Calculated properties

1. In2SnSe (I-42d), (110) surface, 9.0 Å film: HSE electron affinity 3.7 eV
2. monoclinic Mg₂SeTe (Cm, #8), antimony at the selenium position (site 2 of 2), site fraction 1/12: r²SCAN net spin moment of the cell 1 μB, largest spin moment on one atom 0.362 μB
3. TiTaNb (P3m1), neutral Ta-on-Nb antisite, 27-atom cell, from the pure elements: r2SCAN+SOC (remark: doubtful: it includes the strain energy of another functional's geometry) formation energy 0.1 eV
4. monoclinic Hf₃ZrS₇Se (Pm, #6), neutral sulfur vacancy defect (site 1 of 7), supercell of 24 atoms: r2SCAN+D3(BJ) mean outward shift of the defect site's first shell of neighbours 0.069 Å, largest shift of a host atom 0.090 Å
5. tetragonal Ir₄Cu (I4/m, #87), silver at the iridium position, x_Ag = 3.12%: GGA-PBEsol density of states within about 0.4 eV of the Fermi level 0.923 states/eV per atom
6. orthorhombic Ta₆AgAu₃ (Amm2, #38): r²SCAN bulk modulus 202 GPa
7. Y3GaSi3 (Imm2): r²SCAN formation energy -0.8 eV/atom
8. PdAgZnIn (F-43m): PET-OMat-S (machine-learned potential) volume 17 Å³/atom
9. Ba2YMoO6 (Fm-3m), (110) surface, 8.8 Å film: r²SCAN density of states within about 0.2 eV of the Fermi level 0.477 states/eV per atom
10. monoclinic NaVF₄ (P2₁/c, #14): HSE volume 13 Å³/atom
11. ScFe4Si2 (P42/mnm): PBEsol+DMFT largest lasting moment of a d shell in the paramagnet 0.641 μB, largest instantaneous moment of a d shell 1.847 μB
12. Mn3Al9Si (P63/mmc), Ag substituting for Mn, 1 in 6: MS0 (remark: doubtful: the moment doesn't fit the electron count, so bands are partly filled on this k-mesh) net spin moment of the cell 8.22 μB, largest spin moment on one atom 1.939 μB